With r2SCAN, we obtain for an O atom (neighbours Ga at 1.84 Å (which has 4 O), Zn at 1.95 Å (4 O), In at 2.09 Å (5 O); 2.58 Å from the defect) at an O vacancy holding one H (charge +1; as H on metal; the missing O was bonded to 1 In, 1 Ga and 1 Zn; nearest metals Zn at 2.0 Å, Ga at 2.0 Å, In at 2.5 Å, Ga at 2.7 Å and Ga at 3.1 Å) in glassy InGaZnO4 (remark: such values missed their lab check; a learned potential made the glass) a nuclear quadrupole coupling constant C_Q of ¹⁷O of 5.25 MHz and an electric field gradient asymmetry parameter of 0.35.